Calculated properties

DFT-PBEsol gives Hf₆N₂O (P-31m, No. 162) a near-Fermi-level density of states (DOS, window half-width ≈ 0.4 eV) of 0.648 states/eV per atom. DFT-HSE06 predicts that Ta₉Mo (C2/m, No. 12) has a volume per atom of 17.8 Å3/atom.